DFT results

| compound | symmetry | method | result | measured |
|---|---|---|---|---|
| alpha-quartz-type FePO4 | P3121 | r2SCAN+U | density 3.01 g/cm³; energy above competing phases 16 meV/atom | density = 3.02 g/cm³ (α, trigonal) |
| Ag2HfIrO5 | P42/mcm | r2SCAN | density 8.08 g/cm³; energy above competing phases 302 meV/atom; cohesive energy 5.05 eV/atom | - |
| CsKCoH3 | C2/m | r2SCAN | density 2.23 g/cm³; energy above competing phases 211 meV/atom; cohesive energy 2.25 eV/atom; states at Fermi level 0.22 per eV per atom | - |
| RbAgFeF6 | Imma | r2SCAN | density 4.14 g/cm³; energy above competing phases 26 meV/atom; cohesive energy 3.80 eV/atom | - |
| CoPd3 | Pm-3m | r2SCAN | density 11.03 g/cm³; cohesive energy 4.25 eV/atom | - |
| RbAlSiTe4 | I222 | r2SCAN | density 3.95 g/cm³; energy above competing phases -15 meV/atom; cohesive energy 3.22 eV/atom | - |
| MgFeGe | Pnnm | r2SCAN | density 5.19 g/cm³; cohesive energy 3.38 eV/atom; states at Fermi level 0.417 per eV per atom | - |
| SrSc3As3 | R-3c | r2SCAN | density 4.65 g/cm³; energy above competing phases 86 meV/atom; cohesive energy 4.54 eV/atom; states at Fermi level 0.46 per eV per atom | - |
| ZnIn2SiN4 | Pna21 | r2SCAN | density 6.21 g/cm³; energy above competing phases 30 meV/atom; cohesive energy 4.27 eV/atom | - |
| Lu2Zn2O5 | P21/c | r2SCAN | density 7.97 g/cm³; energy above competing phases 74 meV/atom; cohesive energy 5.67 eV/atom | - |
| ZnSi2Bi2 | I41/amd | r2SCAN+rVV10 | density 6.48 g/cm³; energy above competing phases 253 meV/atom; cohesive energy 3.03 eV/atom; states at Fermi level 0.15 per eV per atom | - |
| Sr3O2 | P21/c | r2SCAN | density 3.83 g/cm³; energy above competing phases 47 meV/atom; cohesive energy 4.55 eV/atom; states at Fermi level 0.16 per eV per atom | - |
| GeMoSe5 | R3m | r2SCAN+rVV10 | density 6.14 g/cm³; energy above competing phases 330 meV/atom; cohesive energy 3.49 eV/atom; states at Fermi level 0.27 per eV per atom | - |
| MnBe4Al | F-43m | r2SCAN | density 3.41 g/cm³; energy above competing phases -39 meV/atom; states at Fermi level 0.35 per eV per atom | - |
| Ta2MnC | P63/mmc | r2SCAN | density 12.26 g/cm³; energy above competing phases 179 meV/atom; cohesive energy 7.03 eV/atom; states at Fermi level 0.63 per eV per atom | - |
| CrCoIrPdPtZn3 | P4mm | r2SCAN | density 12.50 g/cm³; energy above competing phases 60 meV/atom; cohesive energy 4.03 eV/atom; states at Fermi level 0.30 per eV per atom | - |